Calculated properties

amorphous HfO2 with 6.7 OH per nm², tris(methylcyclopentadienyl)yttrium adsorbed on a full inhibitor layer of butanethiol (bound by BuSH + OH* → C4H9S* + H2O; 3.3 per nm²), 1.19 nm² cell | optB88-vdW//r2SCAN+rVV10 (remark: not checked against measurements; crowded by its periodic images; one patch of a glass that a learned potential made) | molecular adsorption energy (negative if bound): -1.26 eV
α-cristobalite SiO2(101) with 4.9 Q³ silanols per nm², Mo(CO)6 adsorbed, slab cell with a surface area of 1.63 nm² | optB88-vdW//r2SCAN+rVV10 (remark: not checked against measurements) | molecular adsorption energy (negative if bound): -0.67 eV
bare TiN(100), bis(ethylcyclopentadienyl)ruthenium adsorbed on a full inhibitor layer of imidazole (bound by imidazole → C3H3N2* + ½ H2; 3.9 per nm²), less one molecule per cell,, 1.78 nm² cell | optB88-vdW//r2SCAN+rVV10 (remark: not checked against measurements; the inhibitors move aside, over an unknown barrier) | molecular adsorption energy (negative if bound): -1.60 eV
clean (110) facet of W, tetrakis(dimethylamido)hafnium adsorbed on a full inhibitor layer of diethyl disulfide (bound by Et2S2 → 2 C2H5S*; 2.7 per nm²), less one molecule per cell,, slab cell with a surface area of 1.48 nm² | r2SCAN+rVV10 (remark: not checked against measurements) | molecular adsorption energy (negative if bound): -0.91 eV